DFT results

1. freestanding (111)-oriented ZrO<sub>2</sub> thin film 8 cation layers thick, cut from the ferroelectric orthorhombic Pca2_1 phase, P along [001], double-sided H<sub>2</sub>O adsorption (4 per face) with 1 H⁺ removed at P+ and re-adsorbed at P−, all per 46 Å² cell: r2SCAN+rVV10 (remark: not checked against measurements) layer-averaged cation Bader charge (cation layer 7, numbered from the positive face of the polarisation) 2.68 e, layer-averaged cation Bader charge (cation layer 8, numbered from the positive face of the polarisation) 2.68 e
2. free-standing Hf<sub>0.5</sub>Zr<sub>0.5</sub>O<sub>2</sub> slab (parent phase: tetragonal P42/nmc, orientation: (112), cation layers: 8), indexed with a = 3.6 Å, b = 3.6 Å, c = 5.2 Å, Hf and Zr on alternating planes, each surface with 3 added O in peroxide form per 37 Å²: r2SCAN+rVV10 (remark: not checked against measurements; it may have no barrier to the lower form; only metastable) avg. cation Bader charge, cation layer no. 7 from higher-vacuum-level surface 2.65 e, avg. cation Bader charge, cation layer no. 8 from higher-vacuum-level surface 2.63 e
3. m-HfO<sub>2</sub> (110) slab in vacuum (P21/c, 16 cation layers), pristine surface: r2SCAN+rVV10 (remark: not checked against measurements) average Bader charge on the cations of cation plane 7, counting inwards from the surface (mean of the two sides) 2.65 e, average Bader charge on the cations of cation plane 8, counting inwards from the surface (mean of the two sides) 2.65 e